Computed values

r2SCAN ΔSCF on r2SCAN+rVV10 geometries run on Mo(110)-(2×1) with 0.5 ML of O in threefold hollow sites, C atom (in C3H3N2; bonded to 2 N, and to 2 Mo of the surface) of reacted imidazole (split into C3H3N2 (on Mo) and H (on Mo)), surface concentration Γ = 0.89 nm⁻² (remark: its lab check passed, but had no case like this; other products may be lower) finished: core-level C 1s binding energy (from the Fermi level, calibrated to one measured line) = 285.15 eV
DFT-PBEsol run on La-doped m-HfO₂ (P21/c), 6.25 cat% La, with 1.56% compensating O vacancies, polar-phase (001) in-plane lattice, ε∥ = +3%, this phase in its lowest-energy epitaxial orientation, single quasirandom Hf₃₀La₂O₆₃ supercell (remark: not checked against measurements) finished: mean static permittivity (at fixed strain) = 19.6, static permittivity normal to the film (at fixed strain, with its long axis in the film's plane and its twofold axis in the film's plane) = 21.7, mean optical permittivity = 4.91, lowest principal static permittivity (at fixed strain) = 16.9, middle principal static permittivity (at fixed strain) = 20.3, highest principal static permittivity (at fixed strain) = 21.8
RPBE//r2SCAN+rVV10 run on δ-phase ZnCl₂(100), reaction Zn(C2H5)2* → Zn vacancy + Zn(C2H5)2(g) at a top Zn atom (originally bonded to 4 Cl), 1.82 nm² surface cell (remark: not checked against measurements; a state may be metastable) finished: desorption energy of the etch product = -0.12 eV
TASK run on an N dangling bond (backed by two Si) near the interface of Si2N2O on Si(001), 3.2 Å into the amorphous Si2N2O from interface 2 (remark: one site in one model; one charge is only metastable; the same calculation in HSE06 missed its lab check) finished: transition level above valence band of Si (+1/0) = -1.84 eV, transition level above valence band of Si (0/-1) = -0.58 eV
ωB97M-V//PBE0-D3(BJ) run on the gas-phase reaction SnH3(CF3) → SnH2 + CHF3 (remark: not checked against measurements) finished: reaction enthalpy at 298 K = 40.9 kJ/mol, Gibbs energy of reaction at 298 K and 1 bar = -3 kJ/mol, Gibbs energy of reaction at 500 K and 1 bar = -34 kJ/mol, Gibbs energy of reaction at 700 K and 1 bar = -62 kJ/mol
rev-vdW-DF2 run on O–Si bond scission of SiO* to O* + Si* over the Al/Ir termination of IrAl(110) (remark: this method missed its lab check; a pose that displaces a surface atom is lower; only an estimate, as no saddle converged) finished: activation barrier from the adsorbed reactant = 0.42 eV
PBE0-D3(BJ) run on gas-phase reaction As(NMe2)3 → AsH(NMe2)2 + MeN=CH2 (remark: not checked against measurements) finished: activation enthalpy at 298 K (one step) = 310.5 kJ/mol, activation entropy at 298 K and 1 bar (one step) = -1 J/(mol K)
harmonic transition-state theory on rev-vdW-DF2 run on the reaction Ti(CH3)I3* → TiI3* + CH3* on Al-terminated Al3Ti(110) (remark: this method missed its lab check on barriers) finished: log10 of the forward rate constant in s⁻¹ (200 °C) = 9.6, log10 of the forward rate constant in s⁻¹ (300 °C) = 10.3, log10 of the forward rate constant in s⁻¹ (400 °C) = 10.8, log10 of the backward rate constant in s⁻¹ (300 °C, per site at unit coverages) = 9.2
HSE06-D3(BJ)//r2SCAN+rVV10 run on methylated amorphous SiO2 (a model of SiOCH), with 2.8 Si-CH3 and 1.4 OH per nm², reaction C-H* + RuO4 → C-(RuO4·H)* at a full inhibitor layer of octylphosphonic acid (bound by OctPO3H2 + OH* → PC8H18O3* + H2O; 0.7 per nm²), 1.45 nm² cell (remark: not checked against measurements; one patch of a glass that a learned potential made; the slab may have a lower form) finished: reaction energy (from the separated reactants to the adsorbed products) = -1.78 eV
DFT (r2SCAN) run on amorphous 1:1:2 indium-gallium-zinc oxide, O atom (bonded to 1 In, 1 Ga and 1 Zn; 2.77 Å from the defect) at an O vacancy (charge 0; the missing O was bonded to 2 Ga and 1 Zn; nearest metals Ga at 1.4 Å, Ga at 1.4 Å, Zn at 2.1 Å, In at 3.1 Å and Zn at 3.2 Å) (remark: such values missed their lab check; a learned potential made the glass) finished: quadrupole coupling C_Q of ¹⁷O = 5.15 MHz, field-gradient asymmetry η = 0.21
transition-state theory on r2SCAN+rVV10 run on W native oxide, modeled as a-WO₃ with 4.1 OH/nm², reaction O-H* + MoO2Cl2 → O-MoO2Cl* + HCl at a full inhibitor layer of (dimethylamino)trimethylsilane (bound by SiMe3(NMe2) + H* → SiC3H9* + C2H7N; 2.7 per nm²), cell footprint 1.46 nm², gas pressure set to 10 Pa (remark: not checked against measurements; from a constrained structure, not a true saddle; one patch of a glass that a learned potential made; the products lie above the transition state; with estimated vibrations) finished: log10 of the net rate per site in s⁻¹, ignoring competing reactions (250 °C) = -11.4, log10 of the net rate per site in s⁻¹, ignoring competing reactions (400 °C) = -8.3, log10 of the net rate per site in s⁻¹, ignoring competing reactions (550 °C) = -6.5
PBE0-D3(BJ) on r2SCAN+rVV10 geometries run on hydrogenated amorphous silicon carbonitride (SiCN:H) with 39% H (modelled as Si36N22C28H54), reaction Si-CH3 + H2 → Si-H + CH4 of one molecule with one Si-CH3 bond, at one 1.88 Å bond picked as typical, with the attacked Si bonded to 4 C, and the leaving C to 3 H and 1 Si at angles of 107°, 113° and 115° to the bond (remark: not checked against measurements; the glass is a bond-switching model) finished: energy of the molecule beside the bond before it reacts (relative to the free gas and the empty glass) = -0.14 eV
PBE0-D3(BJ)//ωB97X-D3(BJ) run on gaseous Ta(NtBu)(OH)3, name: (tert-butylimido)trihydroxotantalum (remark: not checked against measurements; the ion is at best metastable) finished: adiabatic electron affinity = -0.35 eV, anion vertical detachment energy = 1.04 eV
r2SCAN ΔSCF run on monoclinic zirconium oxide, V_O–Ge_Zr complex, charge -2, on the O site with 3 Zr at 2.05 to 2.16 Å, atom: Ge with 2 O at 1.96 to 1.98 Å, part of the defect (remark: such values missed their lab check) finished: core-level Ge 2p binding-energy shift (relative to Ge on Zr's site at charge 0) = -3.22 eV, initial-state part of the Ge 2p shift (relative to Ge on Zr's site at charge 0) = -2.56 eV, final-state (screening) part of the Ge 2p shift (relative to Ge on Zr's site at charge 0) = -0.66 eV
DFT (r2SCAN) run on amorphous InGaZnO₄ (a-InGaZnO₄), O atom (bonded to 2 In and 1 Zn; 2.44 Å from the defect) at interstitial H (charge -1; as a hydroxyl; nearest metals Zn at 2.3 Å, Zn at 2.5 Å, Zn at 2.6 Å, In at 2.7 Å and Ga at 3.3 Å) (remark: such values missed their lab check; a learned potential made the glass; it may ionize in a larger cell; metals trap two of the electrons, and in HSE06 such forms are almost never as stable as charge +1) finished: quadrupole coupling C_Q of ¹⁷O = 4.63 MHz, field-gradient asymmetry η = 0.15
ωB97M(2)//PBE0-D3(BJ) run on gas-phase reaction Nb((CH3)3CN)(N(CH3)2)3 → Nb((CH3)3CN)(CH3NCH2)(N(CH3)2) + HN(CH3)2 (remark: the same calculation in ωB97M-V missed its lab check on main-group barriers; the saddle lies below the separated products) finished: activation enthalpy at 298 K (one step) = 146.7 kJ/mol
transition-state theory on RPBE//r2SCAN+rVV10 run on Si(001)-(2×1)-Cl surface, reaction Ge2H6(g) + Cl* → GeH3* + GeH3Cl(g) (exchange with a surface group; the two bonds swap partners) at a surface Ge atom next to Si, 2.36 nm² surface cell (remark: not checked against measurements; a lower path may exist) finished: log10 of the rate of crossing the barrier in s⁻¹ (from the gas at 1 Torr, per free site, 400 °C) = -21.8, log10 of the rate of crossing the barrier in s⁻¹ (from the gas at 1 Torr, per free site, 600 °C) = -16.5, log10 of the rate of crossing the barrier in s⁻¹ (from the gas at 1 Torr, per free site, 800 °C) = -13.1, log10 of the rate of crossing the barrier in s⁻¹ (from the gas at 1 Torr, per free site, 1000 °C) = -10.7
DFT (r2SCAN) run on Cl/Si(100) at a coverage of 8.5 nm⁻² (substrate initially bare with p(2×2) buckled dimers), recoil ejection of SiCl3 from the surface, whole SiCl₃ group kicked along the outward surface normal, 1 Si–Si bond to the surface, group's Si atom 1.35 Å below the topmost atom, 1.18 nm² cell, 0 K (remark: this method missed its lab check on differences between elements' cohesive energies) finished: frozen-atom removal energy (to take neutral SiCl3 far away with every atom frozen) = 2.62 eV
HSE06 on r2SCAN+rVV10 geometries run on Ba-doped, O-deficient tetragonal ZrO₂ (P42/nmc) with Ba on 3.12% of cation sites and compensating vacancies on 1.56% of O sites, polar-phase (111) in-plane lattice, ε∥ = +1%, this phase in its lowest-energy epitaxial orientation, single quasirandom Zr₃₁BaO₆₃ supercell (remark: not checked against measurements; the tetragonal cell is distorted, and is tetragonal only on average) finished: highest filled level relative to the polar Pca21 film's (aligned at the anions) = 0.18 eV, lowest empty level relative to the polar Pca21 film's (aligned at the anions) = 0.11 eV
PBEsol at r2SCAN's lattice run on rhombohedral lanthanum aluminum oxide in #167, Sr_La–Si_Al complex, charge 0, C1 symmetry, atom: the defect's Si, with 6 O as neighbours finished: single-atom (Einstein) wavenumber (stiffest axis, with all other atoms held) = 481 cm-1
DFT (r2SCAN) run on amorphous 2:1:1 indium-gallium-zinc oxide, O atom (bonded to 1 In and 2 Ga; 3.57 Å from the defect) at an O vacancy holding two H (charge 0; as two H on metals; the missing O was bonded to 1 In, 1 Ga and 2 Zn; nearest metals In at 1.9 Å, Ga at 2.0 Å, Zn at 2.1 Å, Zn at 2.2 Å and Zn at 3.6 Å) (remark: not checked against measurements; a learned potential made the glass; with the core hole its sign may differ) finished: initial-state O 1s binding-energy shift (relative to its element's mean in the defect-free film) = -0.50 eV, initial-state O 1s binding-energy shift (relative to the same atom without the defect) = -0.05 eV
RPBE ΔSCF on r2SCAN+rVV10 geometries run on Ir(111) with a quarter monolayer of O adsorbed at fcc hollows in a (2×2) pattern, surface Ir atom (bonded to O and 9 Ir, and to Sn of the adsorbate; 1.2 Å below the adsorbate-free surface's top heavy atom) beside intact adsorbed Sn(NMe2)4, surface concentration Γ = 0.98 nm⁻² (remark: its lab check passed, but had no case like this; partly dissociated, with a bond stretched by over 18%) finished: core-level Ir 4f7/2 binding energy (from the Fermi level, calibrated to one measured line) = 60.75 eV, core-level Ir 4f7/2 binding-energy shift (relative to the substrate's own line) = -0.05 eV
HSE06+D3(BJ) run on O dangling bond (backed by one Hf) with added H near the interface of amorphous HfO2 on monolayer WSe2, 1.3 Å into the a-HfO₂ from interface 1 (remark: one site in one model) finished: net spin moment (charge state 0) = 0.00 μB
scalar-relativistic CCSD(T) run on an isolated pair of neutral Mn and Zr atoms, lowest electronic state found, relative to the separate atoms (remark: not checked against measurements) finished: interaction energy (0.8 Å apart) = 294.9 eV, interaction energy (0.9 Å apart) = 167.9 eV, interaction energy (1 Å apart) = 97.68 eV, interaction energy (1.1 Å apart) = 57.15 eV, interaction energy (1.2 Å apart) = 32.82 eV, interaction energy (2 Å apart) = -0.239 eV